Computed values

We ran r2SCAN meta-GGA on a complex of N incorporated on the C sublattice and N incorporated on the C sublattice (N_C–N_C) in 4H-SiC (space group P6_3mc, #186) (most stable geometry for each charge state) (remark: the pair may not be bound; not checked against measurements) and found that its lowest diagonal component of the elastic dipole tensor in its principal axes, for charge state +2 and a Fermi level at the valence band edge (positive if it swells the crystal) is -13.7 eV, its median eigenvalue of Pij for q = +2 and EF = Ev (positive = lattice expansion) is -4.1 eV and its elastic dipole tensor, max. principal value (q = +2, EF at VBM, > 0 for expansion) is -3.4 eV.